Calculated properties

Formula; Space group; Method; E_form(RPA) normalised by the number of S atoms [eV]
CuS2; Pa-3, No. 205; derived from the RPA on formation and cohesion (on r2SCAN's orbitals); -0.25